Computed values

La3Mg7Ge4 (C2/m) by DFT (r2SCAN) (remark: metallic, and in good metals electrons carry most of the heat) → bulk over shear modulus 1.40, longitudinal sound speed 5.00 km/s, transverse sound speed 3.03 km/s, mean sound speed 3.34 km/s, Debye temperature 349 K, minimum lattice thermal conductivity 0.75 W/(m K)
ZnNbF6 (No. 2) by DFT (r2SCAN) → bulk over shear modulus 1.13, longitudinal sound speed 3.26 km/s, transverse sound speed 2.08 km/s, mean sound speed 2.29 km/s, Debye temperature 285 K, minimum lattice thermal conductivity 0.72 W/(m K)
EuAl2Ge2 (P-3m1) by DFT (r2SCAN) (remark: metallic, and in good metals electrons carry most of the heat) → bulk over shear modulus 1.45, longitudinal sound speed 4.79 km/s, transverse sound speed 2.87 km/s, mean sound speed 3.18 km/s, Debye temperature 337 K, minimum lattice thermal conductivity 0.74 W/(m K)
Ba3Sc2Bi4 (C2/m) by r²SCAN+rVV10 → bulk over shear modulus 1.81, longitudinal sound speed 2.78 km/s, transverse sound speed 1.57 km/s, mean sound speed 1.74 km/s, Debye temperature 153 K, minimum lattice thermal conductivity 0.29 W/(m K)
Sr2RhZnN (No. 123) by DFT (r2SCAN) (remark: metallic, and in good metals electrons carry most of the heat) → bulk over shear modulus 1.85, longitudinal sound speed 4.64 km/s, transverse sound speed 2.60 km/s, mean sound speed 2.90 km/s, Debye temperature 308 K, minimum lattice thermal conductivity 0.70 W/(m K)
La2MgIn8 (No. 123) by DFT (r2SCAN) (remark: metallic, and in good metals electrons carry most of the heat) → bulk over shear modulus 2.01, longitudinal sound speed 3.49 km/s, transverse sound speed 1.91 km/s, mean sound speed 2.13 km/s, Debye temperature 211 K, minimum lattice thermal conductivity 0.45 W/(m K)
Mg2PdZn (No. 123) by DFT (r2SCAN) (remark: metallic, and in good metals electrons carry most of the heat) → bulk over shear modulus 2.12, longitudinal sound speed 4.74 km/s, transverse sound speed 2.55 km/s, mean sound speed 2.85 km/s, Debye temperature 333 K, minimum lattice thermal conductivity 0.85 W/(m K)
Y3Mg3AgAl2 (No. 189) by DFT (r2SCAN) (remark: metallic, and in good metals electrons carry most of the heat) → bulk over shear modulus 1.56, longitudinal sound speed 5.39 km/s, transverse sound speed 3.17 km/s, mean sound speed 3.51 km/s, Debye temperature 365 K, minimum lattice thermal conductivity 0.79 W/(m K)
FeNi6Ga (No. 123) by DFT (r2SCAN) (remark: metallic, and in good metals electrons carry most of the heat) → bulk over shear modulus 2.07, longitudinal sound speed 6.13 km/s, transverse sound speed 3.32 km/s, mean sound speed 3.71 km/s, Debye temperature 497 K, minimum lattice thermal conductivity 1.4 W/(m K)
Mo5B6 (No. 65) by DFT (r2SCAN) (remark: metallic, and in good metals electrons carry most of the heat) → bulk over shear modulus 1.60, longitudinal sound speed 8.45 km/s, transverse sound speed 4.94 km/s, mean sound speed 5.47 km/s, Debye temperature 760 K, minimum lattice thermal conductivity 2.2 W/(m K)
Ba2BiCu3O6 (No. 123) by DFT (r2SCAN) → bulk over shear modulus 2.30, longitudinal sound speed 4.73 km/s, transverse sound speed 2.48 km/s, mean sound speed 2.77 km/s, Debye temperature 334 K, minimum lattice thermal conductivity 0.88 W/(m K)
MgAgAu2 (No. 119) by DFT (r2SCAN) (remark: metallic, and in good metals electrons carry most of the heat) → bulk over shear modulus 3.39, longitudinal sound speed 3.54 km/s, transverse sound speed 1.63 km/s, mean sound speed 1.84 km/s, Debye temperature 211 K, minimum lattice thermal conductivity 0.57 W/(m K)
KSr(BH4)3 (No. 33) by DFT (r2SCAN) → bulk over shear modulus 1.79, longitudinal sound speed 4.03 km/s, transverse sound speed 2.28 km/s, mean sound speed 2.54 km/s, Debye temperature 341 K, minimum lattice thermal conductivity 0.98 W/(m K)
wurtz-kesterite Li2ZnSnSe4 by DFT (r2SCAN) → bulk over shear modulus 2.14, longitudinal sound speed 3.64 km/s, transverse sound speed 1.95 km/s, mean sound speed 2.18 km/s, Debye temperature 222 K, minimum lattice thermal conductivity 0.49 W/(m K)
CsAsF6 (R-3) by DFT (r2SCAN) → bulk over shear modulus 2.36, longitudinal sound speed 2.46 km/s, transverse sound speed 1.28 km/s, mean sound speed 1.43 km/s, Debye temperature 166 K, minimum lattice thermal conductivity 0.42 W/(m K)
YTiC2 (No. 194) by DFT (r2SCAN) (remark: metallic, and in good metals electrons carry most of the heat) → bulk over shear modulus 1.41, longitudinal sound speed 8.17 km/s, transverse sound speed 4.93 km/s, mean sound speed 5.45 km/s, Debye temperature 692 K, minimum lattice thermal conductivity 1.8 W/(m K)